1. Ra₂PbTiO₆ (space group P6₃/mmc, hexagonal): r²SCAN ΔHf -2.58 eV per atom
2. alpha-GeSe (space group Pnma, orthorhombic), no spin: r²SCAN+rVV10 ΔHf -0.21 eV per atom; vs experiment: GeSe (Pnma): formation enthalpy -50.3 kJ/mol (298.15 K, fluorine combustion calorimetry)
3. DyFe₄Te₄ (space group Cmmm, orthorhombic): r²SCAN (remark: 4f moments left out) magnetization M 0.00 μ_B/atom
4. RbBiF₄ (space group Pnma, orthorhombic): a symmetry test for polarity (on r²SCAN's structure) ideal polarisation reversal field 0 MV/cm
5. Pb₂SnGeTe₄ (space group Cm, monoclinic), temperature: 600, bands: hse06, carriers: electrons, doping: 19: phonons at Γ and the response to a field (r²SCAN+rVV10) low-frequency dielectric constant used as input to AMSET 163.2, effective POP energy 16 meV
6. CaHo₆FeNi₈Sb₈ (space group F-43m, cubic): r²SCAN ΔHf -0.83 eV per atom
7. HfOSe (space group P2₁3, cubic): r²SCAN+rVV10 incompressibility 145 GPa
8. CaNiO2 (space group R-3m): r²SCAN+U incompressibility 155 GPa
9. Ba2BiCdO6 (space group I4/m), (101) surface: r²SCAN work function 4.29 eV
10. TiV₂B₄ (space group Immm, orthorhombic): r²SCAN calculated band gap Eg 0.00 eV
11. InPSe₂S₂ (space group C2, monoclinic): r²SCAN+rVV10 ΔHf -0.42 eV per atom
12. Zn2SnAs2I2 (space group P-4m2), temperature: 600, bands: hse06, carriers: electrons, doping: 19: phonons at Γ and the response to a field (r²SCAN+rVV10) low-frequency dielectric constant used as input to AMSET 9.5, effective POP energy 16 meV
13. Mg₃ZnInAsSe₄ (space group R3m, rhombohedral), bands: hse06, direction: fastest, kelvin: 300, field: 100, length: 50: ensemble Monte Carlo (on r²SCAN's valleys corrected by HSE06) electron peak velocity v_peak 2.00 10⁷ cm/s, field strength at which the electron drift velocity rises to 90% of its maximum 30 kV/cm, electron v_avg from x = 0 to 50 nm under an applied field of 100 kV/cm 3.20 10⁷ cm/s, μe along the field (Monte Carlo) 840 cm²/Vs
14. MgZn2-type DyMg₂: r²SCAN, Reuss's bound at 300 K bulk modulus (Reuss bound) at 300 K calculated with r²SCAN 42.9 GPa
15. In4GaN5 (space group Pna21): Meep, on r²SCAN with the gap of HSE06 WGP ER (λ = 193 nm) 46.0 dB, pass-axis transmittance of the wire grid at 193 nm 27 %
16. TlPaO₃ (space group Pm-3m, cubic): r²SCANh calculated band gap Eg 3.85 eV